* Ti3NbCo4 [R-3m]: PET-OMat-S (machine-learned potential) lowest zone-centre optic mode frequency (negative when imaginary) 89.12 cm-1
* Nb17O47 [P2/m]: MS-B86bl DOS near EF (about ±0.4 eV) 0.524 states/eV per atom
* Ag2CdSnS4 [Ama2]: HSE computed minimum direct band gap 1.107 eV
* Sc6TeO12 [R-3, no. 148]: MS2 (remark: doubtful: it includes the strain energy of another functional's geometry) ΔEf -3.28 eV per atom
* FeCo3 [Pmmn, no. 59]: GGA-PBEsol DOS near EF (about ±0.4 eV) 1.569 states/eV per atom, spin polarisation in the vicinity of the Fermi level -0.44 %, largest atomic spin magnetic moment 2.331 Bohr magnetons
* CI5NS2 [P-1, no. 2]: GLLB-SC (remark: doubtful) direction-averaged hole mass mh (harmonic mean) 2.114 m0
* Ta8Hg [I4/mmm, no. 139]: GGA-PBEsol volume 17.9 Å3/atom
* Ti3Co3NiPtAl2 [Cm, no. 8], uniaxial ε_[010] = -3.6%, ε⊥ = 0: r²SCAN nearest-neighbor distance averaged over all atoms 2.483 Å, d_min(Pt–first shell) 2.539 Å, longest Pt–X distance (X = first-shell neighbor) 3.116 Å